compound & space group & method & result \\
\hline
Hf$_{2}$TiN & C222$_{1}$ & r²SCAN & density 10.73 g/cm³; energy above competing phases 51 meV/atom; cohesive energy 6.58 eV/atom; states at Fermi level 0.28 per eV per atom \\
(10$\bar{1}$1) Hf$_{4}$N$_{3}$ surface & R3m & the study of adsorption in HSE06+D4 (starting from r2SCAN's structures) & adsorption energy of H by HSE06+D4 -1.62 eV \\
(110) HfZnAl surface & Imma & GGA-PBEsol & work function 3.96 eV \\
Li$_{2}$MnN$_{2}$ & Ibam & r2SCANh & net moment 0.00 μB/atom \\
CaCuSb & P63/mmc & r²SCAN & plasma frequency along b 0.44 eV; plasma frequency along c 0.22 eV \\
CaPdF6 & R-3 & r2SCAN+rVV10 & net moment 0.00 μB/atom \\
Mn$_{3}$Ga$_{2}$O$_{8}$ & C2/m & HSEsol & net moment 0.00 μB/atom \\
LiSr$_{2}$Zn & Amm2 & r²SCAN & density 2.96 g/cm³; energy above competing phases 26 meV/atom; cohesive energy 1.74 eV/atom; states at Fermi level 0.77 per eV per atom \\